Formula	Symmetry	Case	Functional	Substitutional energy [eV]
Ta3Mo2	No. 139	lead atom occupying a molybdenum lattice site, 1 out of 10	PET-OMat-S (machine-learned potential)	1.9